Calculated properties

According to DFT-r2SCAN, the Cs-Cu-Ag compound Cs₄Cu₃Ag [Pmm2, no. 25] ((001) in-plane biaxial strain of +1%) has an a-axis length of 4.779 Å, a b-axis lattice constant of 5.481 Å, a c lattice constant of 12.27 Å, a crystal density of 4.289 g cm⁻³, a mean nearest-neighbour distance of 2.990 Å and a minimum first-shell coordination distance d_min of Cs of 3.415 Å.

According to DFT-HSE06, AuAgY₂Sr₂Se₂Te₄ [Amm2, no. 38] has a calculated bandgap energy of 1.53 eV.

At the DFT-HSE06 level, the La-Pd-Al compound LaPdAl [P-6m2, no. 187] (in the LaPdGa lattice) shows a density of states within about 0.2 eV of the Fermi energy of 0.688 states/eV per atom and an average vF of 5.108 10⁵ m/s.

According to BLYP, Ca₃GeO₅ [P-43m, no. 215] has a me* of 0.43 m0.